DFT results

At the rev-vdW-DF2 level, adsorbed MoO(NH₂)Cl₄ on β-phase Mo₂N(001) with a mixed Mo–N termination (remark: some starts fell apart, so it may be short-lived) shows a d_N–H of the adsorbed species of 1.03 Å and a d_Mo–O of the adsorbed species of 2.14 Å. According to rev-vdW-DF2, the Ti(NH₂)Cl₃ adsorbate on the N/Ti-terminated TiN(100) facet has a d_N–H of the adsorbed species of 1.02 Å. According to rev-vdW-DF2, the Ta(NH)I₄ adsorbate on an ε-TaN(10-11) slab with N termination has a d_N–H of the adsorbed species of 1.03 Å. At the rev-vdW-DF2 level, the Hf(NH₂)Cl₄ adsorbate on the Hf/N-terminated HfN(100) facet (remark: the program warned about an electronic state) shows a d_N–H of the adsorbed species of 1.03 Å.